Computed values

MgCa₄Sr₅Te₁₀ in No. 2 | r2SCAN | formation energy -1.87 eV per atom
BaEuF4 in I41/amd | r2SCAN | shear modulus 29 GPa | Young's modulus 75 GPa
ReMnPbBaO₆ in No. 44, double counting: following, bands: r2scan, kelvin: 600 | r2SCAN+DMFT at 600 K, paramagnetic, with an assumed rate for phonons (remark: with mostly assumed scattering) | resistivity at 600 K by DMFT 449 μΩ cm | Seebeck coefficient at 600 K by DMFT -16 μV/K
MoScC₂(101̄4) surface in No. 166 | r2SCAN | work function 3.90 eV
Nb₂SrN₄ in No. 62 | HSE06 | volume 12.6 Å³ per atom
VO₂ in No. 87 | r2SCAN | density 3.83 g/cm³ | energy above competing phases 79 meV/atom | cohesive energy 6.01 eV/atom [measured: VO2 (P21/c): cohesive energy = 5.96 eV per atom (heats of formation); VO2 (monoclinic, P21/c): density = 4.65 g/cm³ (X-ray density)]
Cu2SnBi6 in R-3m | r2SCAN+rVV10 | shear modulus 12 GPa | Young's modulus 34 GPa
Mg3H4O in P3m1, temperature: 300 | Boltzmann equation in r2SCAN+rVV10 | mean lattice thermal conductivity at 300 K by the Boltzmann equation in r2SCAN 18.68 W/(m K) | lattice thermal conductivity in its worst direction at 300 K by the Boltzmann equation in r2SCAN 1.00 W/(m K) | ratio of the lattice thermal conductivity in r2SCAN with dispersion forces at 300 K in the best direction to that in the worst 27.5 | mean width of the phonons, as a share of their frequency, in r2SCAN with dispersion forces at 300 K 1.4 % | share of the lattice thermal conductivity that is tunnelling between modes at 300 K by the Boltzmann equation in r2SCAN 1.00 %
Pt₂BaS₃ in No. 92 | r2SCAN | bulk modulus 71 GPa
cubic BaTiO3 in Pm-3m, (211) surface | r2SCAN | ionization potential 6.16 eV
MoO₃ in No. 161 | r2SCAN | formation energy -2.06 eV per atom [measured: MoO3 (molybdite, Pnma): formation enthalpy = -745.2 kJ/mol (298 K)]
Ag₂LiSbSeS₃ in No. 1 | at 0 K, r2SCAN | largest clamped Pockels coefficient r 8.52 pm/V | clamped n³r over the permittivity along the field in the best direction 16.57 pm/V | largest clamped n³r 154.5 pm/V
Ca₄LiNaSb₂O₂ in No. 139 | HSE06 | calculated band gap 1.13 eV
TiV2O7 in P1 | r2SCAN+U | density 3.64 g/cm³ | energy above competing phases 70 meV/atom
cubic BAs in F-43m | r2SCAN with independent particles and HSE06's gap, where absorption reaches 1 per μm (remark: by direct transitions alone, 2.36 eV above the indirect gap) | photon energy at which absorption reaches 1 per μm 4.16 eV
Al₃Y₆LiSe₁₄ in No. 143 | r2SCAN+rVV10 | volume 23.2 Å³ per atom
Bi₃PbIn₃Ni₇Zr₆Th in No. 146 | r2SCAN | volume 20.3 Å³ per atom
Zn3GeP2Se2 in Pm | Boltzmann equation in r2SCAN+rVV10 (remark: without scattering by electrons) | ratio of the best direction's lattice thermal conductivity to the worst's at 300 K by the Boltzmann equation in r2SCAN 1.30 | lattice thermal conductivity in its worst direction at 300 K by the Boltzmann equation in r2SCAN 11.89 W/(m K) | mean lattice thermal conductivity in r2SCAN with dispersion forces at 300 K 13.6 W/(m K)
CaSi2B2O8 in P-3, temperature: 300, mass of: Si, mass: 72.6 | Boltzmann equation in PET-MAD, on a structure that the potential relaxed and DFT didn't, with Si's mass set to 72.6 | share of the lattice thermal conductivity that is tunnelling between modes at 300 K by the Boltzmann equation in a learned potential, with one element's mass changed 1.94 % | share of the heat-carrying phonons' scattering that is by four-phonon collisions at 300 K by the Boltzmann equation in a learned potential, with one element's mass changed 4.6 % | free path beyond which half of the heat is carried at 300 K by the Boltzmann equation in a learned potential, with one element's mass changed 34.0 nm | lattice thermal conductivity along a at 300 K by the Boltzmann equation in a learned potential, with one element's mass changed 15.68 W/(m K) | lattice thermal conductivity along b at 300 K by the Boltzmann equation in a learned potential, with one element's mass changed 15.68 W/(m K) | lattice thermal conductivity along c at 300 K by the Boltzmann equation in a learned potential, with one element's mass changed 7.63 W/(m K)
B₉C₂N₉ in No. 1 | evGW0 | calculated band gap 4.17 eV
NSOF₇ in No. 1 | BSE on r2SCAN | linear dichroism of the N K edge 24.13 Mb | depth of the N K edge's first peak under the conduction band by the Bethe-Salpeter equation 9.8 eV
RaBaCe2As4 in Imma, temperature: 300 | r2SCAN+rVV10 | lattice thermal conductivity along c at 300 K by the Boltzmann equation in r2SCAN 3.89 W/(m K)
TiNbO4 in Pc | r2SCAN+U (remark: the magnetic order is undecided) | largest atomic moment 0.67 μB | lead of parallel spins over the best other order 0.0 meV per magnetic atom
MoCsBr₄ in No. 14 | r2SCAN | formation energy -1.23 eV per atom
Zn₇HgSe₄S₄ in No. 111, wavelength: 405, thickness: 500, diameter: 20, bias: 1.2, gap: HSE06, bands: semilocal | HSE06, with r2SCAN's spin-orbit correction | calculated band gap in the photodiode 2.13 eV
GdB₃O₆ in No. 167 | r2SCAN (remark: without LO-TO splitting) | highest zone-center phonon frequency 1466 cm⁻¹
InSCl in Pbca, (001) surface | r2SCAN | ionization potential 8.11 eV
AlRb₅O₄ in No. 62 | HSE06 | calculated least direct gap 2.83 eV
Ti₃Y₂O₉ in No. 62 | r2SCAN | electronic permittivity 5.51 | lowest optical vibration at Γ -126 cm⁻¹ | highest vibration at Γ, with the longitudinal shift 870 cm⁻¹
tetragonal zircon VBiO₄ in No. 141 | r2SCAN | shear modulus 38 GPa | Young's modulus 103 GPa
Hf₃Ge₂ in No. 127 | r2SCAN | shear modulus 93 GPa | Young's modulus 230 GPa
BiRu2O7 in I212121 | r2SCAN+DMFT at 600 K with no U on the anions, paramagnetic, from the conductivity under 0.5 eV | plasma energy of the conductivity under 0.5 eV by DMFT 3.39 eV